compound & symmetry & case & theory & remark & result \\
\hline
gas-phase reaction B(NEtMe)3 → B(NHMe)(NEtMe)2 + C2H4 & - & - & transition-state theory on CCSD(T)//PBE0-D3(BJ) & not checked against measurements & log10 of the high-pressure-limit unimolecular rate constant k∞ in s⁻¹ at 200 °C -18.6; log10 of the high-pressure-limit unimolecular rate constant k∞ in s⁻¹ at 300 °C -13.0; log10 of the high-pressure-limit unimolecular rate constant k∞ in s⁻¹ at 400 °C -9.0 \\
HF on unpassivated Si(111) (2×2) with adatoms and rest atoms & - & molecular adsorption, coverage 0.65 nm⁻² & RPA+rSE@PBEsol//r2SCAN+rVV10 & not checked against measurements; at best metastable, as a reacted form is lower in r2SCAN+rVV10 & adsorption energy, defined as E(adsorbate/surface) − E(surface) − E(free adsorbate) -0.36 eV \\
decomposition of adsorbed CCHCHCHC to adsorbed CHCHCHC and adsorbed atomic carbon on the Ru(10-11) surface & - & - & harmonic transition-state theory on optB88-vdW//rev-vdW-DF2 & the same calculation in rev-vdW-DF2 missed its lab check on barriers & decadic logarithm of the forward rate coefficient in s⁻¹ at 200 °C -0.6; decadic logarithm of the forward rate coefficient in s⁻¹ at 300 °C 1.8; decadic logarithm of the forward rate coefficient in s⁻¹ at 400 °C 3.5; base-10 logarithm of the per-site reverse rate constant in s⁻¹ at 300 °C and unit coverages -1.9 \\
the gas-phase reaction GaCp3 + H2O → GaCp2(OH) + CpH & - & - & transition-state theory on r2SCAN-D4//PBE0-D3(BJ) & not checked against measurements; the barrier from the reactants' complex may be much higher & log10(k′/s⁻¹), with k′ the pseudo-first-order rate constant at 100 Pa co-reactant and 200 °C 1.9; log10(k′/s⁻¹), with k′ the pseudo-first-order rate constant at 100 Pa co-reactant and 300 °C 1.9; log10(k′/s⁻¹), with k′ the pseudo-first-order rate constant at 100 Pa co-reactant and 400 °C 1.9 \\
gaseous cyclohexene⁺ & - & doublet, cation of: cyclohexene & ωB97X-D3(BJ) & - & Hirshfeld partial charge of each CH moiety 0.25 e; min. signed Hirshfeld charge on one CH2 unit 0.08 e; most positive Hirshfeld charge on a single CH2 group 0.17 e; Hirshfeld spin per CH unit 0.37; lowest CH2 group spin population (Hirshfeld) 0.01; highest Hirshfeld spin population on one CH2 group 0.12 \\
substitutional chlorine impurity (Cl_O) in low-density (4.75 g cm⁻³) amorphous InGaZnO4 & - & O site with d(O–Zn) = 2.06 Å and d(O–In) = 2.07, 2.09 Å in the defect-free cell & HISS & a learned potential made the glass; not checked against measurements; one site in one model; the ion has left its site, so it's more like an interstitial near a neutral vacancy & (-1/+1) level's depth below the conduction band minimum 0.26 eV \\
gas-phase dissociative electron attachment e⁻ + WCp2H2 → WCp2H + H⁻ & - & - & ωB97M-V//ωB97X-D3(BJ) & not checked against measurements & thermodynamic threshold energy at 0 K 2.31 eV \\
otherwise clean Si0.5Ge0.5(001)-2×1 & - & reaction H* + H* → H2(g) (recombinative desorption) at the two atoms of one dimer (Si-H and Si-H), 2.46 nm² cell & transition-state theory on RPBE//r2SCAN+rVV10 & r2SCAN+rVV10 missed its lab check on barriers; one random arrangement of the alloy & log10(k/s⁻¹) at 400 °C -3.2; log10(k/s⁻¹) at 600 °C 0.7; log10(k/s⁻¹) at 800 °C 3.1; log10(k/s⁻¹) at 1000 °C 4.7 \\
Zn-Ti codoped zincblende GaN with 12.5% and 12.5% of the cations replaced, respectively & - & stress-free, Ga36Zn6Ti6N48 SQS supercell, one configuration & LDA & not checked against measurements & unit-cell dimension a 4.475 Å \\
a parallel bilayer of WS2 in AbA BcB stacking & - & under a vertical pressure of 2 GPa, sites lettered from the bottom, anions in capitals & r2SCAN+rVV10 & not checked against measurements & distance from the top atomic plane of the lower layer to the bottom atomic plane of the upper layer 2.930 Å; electrostatic potential step Δφ across the slab (vacuum above minus below) -81.9 mV; frequency of the shearing vibration between rigid layers 21.9 cm-1; layer-breathing phonon frequency with the layers treated as rigid 39.0 cm-1; energy spacing between the highest and second-highest valence bands at K 93 meV; atom-averaged electrostatic potential of the upper layer minus that of the lower layer -80.7 mV \\
GaAs(110), with one OH on each top Ga and one H on each top As & - & N atom (in C6H18HfN3; bonded to 2 C and Hf; accepting an H bond from O; one of 3 alike) of the adsorbed product of the step O-H* + Hf(NMe2)4 → O-Hf(NMe2)3* + HNMe2, coverage 0.74 per nm² & r2SCAN+rVV10 & the surface is metastable, as it has a lower form; the product may have lower forms & minimum N–C bond length 1.45 Å; distance from N to its farthest bonded C neighbor 1.46 Å; d(N–Hf) 2.07 Å; r(H···A) as hydrogen-bond acceptor from O–H 2.14 Å; vertical offset Δz from the highest non-H atom of the pre-adsorption surface 2.0 Å \\
7.4 HCl per nm² adsorbed on hydroxylated wurtzite ZnO(0001) with 5.6 bridging OH per nm² & - & simulation cell with a 1.08 nm² cross-section parallel to the surface & r2SCAN+rVV10 & a rebuilt layer, which a real surface needn't reach; from a provisional projection; the polar slab has an unscreened field & mean pre-modification ICOHP of the unbroken back bonds to O for a lifted surface Zn atom that binds 1 added Cl -1.41 eV; mean ICOHP after surface treatment for the intact zinc–oxygen back bonds of a lifted surface Zn attached to 1 added Cl -1.95 eV \\
4H-SiC & P6_3mc & O at an interstitial site (O_i), in the energetically most favorable arrangement on its migration route & HSE06 & unreliable, as a carrier is only weakly bound; not checked against measurements & lowest eigenvalue of the elastic dipole tensor in charge state -2, with the Fermi level at the VBM (positive for lattice expansion) 11.0 eV; intermediate principal value of the elastic dipole tensor (positive = expansive) for charge state -2, Fermi level at the VBM 11.0 eV; largest principal value of the elastic dipole tensor in charge state -2 with the Fermi level at the VBM (positive for lattice expansion) 21.9 eV \\
TaCp(CO)2 adsorbed on Si-terminated TaSi2(10-12) & - & - & rev-vdW-DF2 & this method missed its lab check; the surface itself rearranges & formation energy ΔEf with respect to solid tantalum and gaseous CH4, H2O and H2 6.86 eV \\
HfZrO4 & P21 & Ce on Zr's site, an ordered alloy & r2SCAN with HSE06 band edges & not checked against measurements & ZPL position for hole capture by a center of charge -1 3.67 eV; Franck–Condon relaxation energy on hole trapping by the -1 charge state 0.83 eV; mean phonon energy ħω for hole capture at q = -1 72 meV; lower limit of the Huang-Rhys parameter for hole capture at q = -1 11.6; classical activation energy for non-radiative capture of a hole by the defect with charge -1 2.43 eV; full width at half maximum of the emission band at 300 K for hole capture at charge -1 0.61 eV \\
OH-terminated amorphous SiO2 (4.1 OH nm⁻²) & - & reaction O-[C3H9Si]* + Mo(NtBu)2(NMe2)2 → O-Mo(NtBu)2(NMe2)* + [C3H9Si]NMe2 (Mo(NtBu)2(NMe2)2 = bis(tert-butylimido)bis(dimethylamido)molybdenum) at a full inhibitor layer of (dimethylamino)trimethylsilane (bound by SiMe3(NMe2) + H* → SiC3H9* + C2H7N; 2.8 per nm²), 1.45 nm² slab cell, gas phase at 10 Pa & transition-state theory on ωB97M-V//r2SCAN+rVV10 & not checked against measurements; from a constrained structure, not a true saddle; one patch of a glass that a learned potential made; the slab has a lower form; with estimated vibrations & log10 of net reaction events per site per second at 150 °C, disregarding competing reactions -28.0; log10 of net reaction events per site per second at 250 °C, disregarding competing reactions -24.2; log10 of net reaction events per site per second at 350 °C, disregarding competing reactions -21.6 \\